Computed values

## niobium(IV) telluride (P-6m2, No. 187)
OFR2 results
density of electronic states g(E) within roughly 0.4 eV on either side of the Fermi level: 0.778 states/eV per atom

## NbMoCN (P-6m2, No. 187), 4/4 superlattice
DFT (r2SCAN) results
calculated energy band gap: 0.00 eV

## Mg4Ru2CuAg (P4/mmm, No. 123), 1/1 superlattice
DFT-PBEsol results
incompressibility: 106 GPa

## LiNbFePb (F-43m, No. 216)
hybrid DFT (HSE06) results
ΔH_f: 0.37 eV per atom

## Al2SeSCl2 (Pm, No. 6)
r2SCAN+D3(BJ) results
ΔH_f: -1.44 eV per atom

## LaScW2Fe2 (Pmna, No. 53), 2/2 superlattice
DFT-PBEsol results
mean separation ⟨d⟩ between lanthanum and its 16 closest neighbors: 3.144 angstrom

## HfNi2Si2 (I4/mmm, No. 139)
optPBE-vdW results
ΔH_f: -0.68 eV per atom

## RhSiS (P21/c, No. 14)
SOGGA11 results
remark: doubtful: it includes the strain energy of another functional's geometry
ΔH_f: -0.62 eV per atom